PBEsol run on LaCuOS (P4/nmm), at 5 GPa (remark: without LO-TO splitting) finished: highest-frequency Γ mode without LO–TO splitting = 482 cm^-1
PBEsol run on Ag2ZnPbTe4 (I-42m), at 3 GPa (remark: without LO-TO splitting) finished: highest-frequency Γ mode without LO–TO splitting = 206 cm^-1
MACE-MPA-0 (machine-learned potential) run on beta-Al2TiO5 (Cmcm), -2.4% uniaxial strain along [010] finished: strain-induced change in total energy = 5.373 meV atom⁻¹, uniaxial stress (tension positive) = -6.827 GPa
PET-MAD-S 1.6 (machine-learned potential) run on AlIn3N2PAs (P1), -1% uniaxial strain along [001] finished: atomic volume = 18.9 A^3/atom
RPA@r2SCAN run on HfSe (P6̄m2) finished: formation energy = -1.31 eV per atom
revPBE0 run on Ga2AlNP2 (I-4m2), -1.5% uniaxial strain along [001] finished: computed lowest direct band-gap energy E_dir = 2.377 eV
HSE06 run on ScPdNi4 (F-43m), -3% uniaxial strain along [110] finished: atomic volume = 12.5 A^3/atom
HSE06 run on TlBiSTe (R3m), on the lattice of KBiSTe finished: lowest zone-center optical phonon frequency (negative if imaginary) = 37.22 cm^-1